Cr2O6Sn (100) (P4_2/mnm) was studied in r²SCAN, where its WF equals 6.45 eV.
Cl2Ti (P6_3/mmc) was studied in HSE06+D3, where its highest magnetic moment on any atom equals 1.20 Bohr magnetons and its magnetization equals 0.00 T.
Within r²SCAN, Cu5FeS4 (R3m) is found to have a theoretical band gap of 0.36 eV. Experimentally, Cu5FeS4 (Pbca) has a band gap of 1.0 eV.
Within r²SCAN, BeGeN2 (120) (Pna2_1) is found to have an ionisation energy of 5.49 eV.
Within r²SCAN, Au7CuInNb (113) (Cm) is found to have a r2SCAN energy change on adsorption of H2 without dissociation of -0.60 eV.
Within r²SCAN, F5Sn2Tl (P3) is found to have an atomic volume of 19.7 Å³/atom.
Al2Ga2GeSb2Te (P2_12_12) was studied in G0W0 with spin-orbit coupling, where its theoretical band gap equals 1.03 eV.
Fe2N3Ta (Cmc2_1) was studied in r²SCAN, where its atomic volume equals 11.8 Å³/atom.
Within r2SCAN+rVV10, P2O3 (P21) is found to have a mass density of 2.51 g/cc, an energy relative to competing phases of 57 meV/atom and a cohesion energy of 4.89 eV per atom. Experimentally, P4O6 (P21/m) has a density of 2.14 g/cm³ and a cohesive energy of 4393.7 kJ/mol (enthalpy of atomisation at 298 K).
Within r²SCAN, the (010) surface of NdSbO4 (C2/c) is found to have an E_ads(NH3) on a metal or metalloid ion of -1.16 eV.
Ba2HgTe2 (P4/nmm) was studied in r²SCAN, where its formation enthalpy equals -1.63 eV per atom.
Within the study of adsorption in HSE06+D4 (starting from r2SCAN's structures), ordered Hf0.5Ti0.5O2 (001) (C2/c) is found to have an energy change on hydrogen adsorption using the HSE06 hybrid functional with Grimme's D4 dispersion of 0.14 eV.
MgMoN2 (P6_3/mmc) was studied in r²SCAN, where its theoretical band gap equals 0.85 eV.
Within r²SCAN, trigonal BaSi2 (P-3m1) is found to have a shear modulus of 42 GPa and an elastic modulus (E) of 100 GPa.
Within HSE06, As4GeTe7 (P-3m1) is found to have a theoretical minimum direct energy gap of 0.63 eV and a theoretical Eg^SOC of 0.28 eV.
Mg3Sr4 (001) (I4/mmm) was studied in r²SCAN, where its surface energy γ equals 0.38 J/m2.